Computed values

With r²SCAN+rVV10, we obtain for tetragonal (P42/nmc) Hf0.5Zr0.5O2 with Sc on 6.25% of the cation sites and compensating vacancies on 1.56% of the O sites (clamped to the polar phase's (001) plane at -1% biaxial strain, in its own lowest orientation, one quasi-random Hf15Zr15Sc2O63 cell) (remark: this method missed its lab check) an energy above the polar Pca2_1 film of 33.3 meV per formula unit.
Calculations on a Zn atom (neighbours O at 1.92, 2.00, 2.08 and 2.20 Å; H at 1.87 Å; nearest metal Zn at 2.60 Å; 1.87 Å from the defect) at an O vacancy holding one H (charge 0; as H on metal; the missing O was bonded to 2 In and 2 Zn; nearest metals Zn at 1.9 Å, Zn at 2.1 Å, In at 2.1 Å, In at 2.3 Å and In at 3.7 Å) in a-InGaZnO (In:Ga:Zn = 5:1:6) with DFT-r2SCAN (remark: not checked against measurements; a learned potential made the glass; the isotropic part lacks core polarization; this form is never the stable one in HSE06) yield an isotropic value of the ⁶⁷Zn hyperfine A tensor of 21.0 MHz, a smallest-magnitude ⁶⁷Zn A-tensor principal component of 14.6 MHz, a ⁶⁷Zn hyperfine coupling Ayy (intermediate-magnitude principal value) of 20.5 MHz and a largest-magnitude ⁶⁷Zn A-tensor principal component of 27.9 MHz.
Calculations on the reaction C4H10O3P* → C4H9* + HO3P* at a full inhibitor layer of butylphosphonic acid (bound by BuPO3H2 → PC4H10O3* + ½ H2; 5.4 per nm²) on bare Cu(111) (1.48 nm² cell) with RPBE//r²SCAN+rVV10 (remark: r2SCAN+rVV10 missed its lab check on layers' densities and losses; other bonds change too; the products may lie far above their lowest places) yield a reaction energy before product desorption of 2.57 eV.
With DFT-r2SCAN, we obtain for an In atom (bonded to 6 O; 3.98 Å from the defect) at an O vacancy holding one H (charge +1; as H on metal; the missing O was bonded to 1 In and 3 Zn; nearest metals In at 2.0 Å, Zn at 2.1 Å, Zn at 2.2 Å, Zn at 2.7 Å and Zn at 3.2 Å) in a-InGaZnO (In:Ga:Zn = 3:1:1) (remark: such values missed their lab check, which had only other elements; a learned potential made the glass) a ¹¹⁵In C_Q of 233 MHz and an electric field gradient asymmetry parameter of 0.88.
With DFT-PBEsol, we obtain for the band of the S-H stretch of SH bonded to three Zn (2 modes per cell) on ZnS(110) (B3 structure) with a partially dissociated H2S layer (1:1 with surface Zn, one-third present as SH + H) (1.2 nm² cell) an intensity-weighted mean harmonic frequency of 2426 cm^-1.
With DFT-r2SCAN, we obtain for amorphous InGaZnO4 with one O atom replaced by Cl (at an O site originally bonded to Ga at 1.89 Å, Ga at 1.89 Å, In at 2.20 Å) (remark: a learned potential made the glass; not checked against measurements; one site in one model) an O vacancy filling energy relative to ½Cl2 (q = 0 empty, q = +1 filled, EF at the CBM, negative if exothermic) of -1.98 eV and an O vacancy filling energy relative to ½Cl2 (q = +2 empty, q = +1 filled, EF at the CBM, negative if exothermic) of -0.74 eV.
With binary-encounter-Bethe (BEB) theory on Hartree-Fock orbitals with an ωB97M-V threshold, we obtain for gaseous SiMe2(nBu) (name: butyldimethylsilicon) (remark: not checked against measurements) a total electron impact ionisation cross-section at 50 eV of 19.2 Å², a total electron impact ionisation cross-section at 70 eV of 20.1 Å², a total electron impact ionisation cross-section at 100 eV of 19.4 Å², a total electron impact ionisation cross-section at 200 eV of 15.1 Å², a total electron impact ionisation cross-section at 500 eV of 8.69 Å² and a total electron impact ionisation cross-section at 1000 eV of 5.23 Å².
Calculations on solid C8H18Br4Si2 (SMILES CC(C)(C)[Si](Br)(Br)[Si](Br)(Br)C(C)(C)C) (molecular crystal, space group P-1, 1 formula unit per primitive cell) with r²SCAN-D4//rev-vdW-DF2 (remark: the same calculation in rev-vdW-DF2 missed its lab check on differences between like compounds; melting and decomposition are ignored; a very soft mode may overstate the entropy and pressure) yield a log10 of the vapor pressure in Pa at 25 °C of 0.8, a log10 of the vapor pressure in Pa at 75 °C of 3.0, a log10 of the vapor pressure in Pa at 125 °C of 4.6, a log10 of the vapor pressure in Pa at 175 °C of 5.8 and a T_subl at p_sat = 1 Torr of 327 K.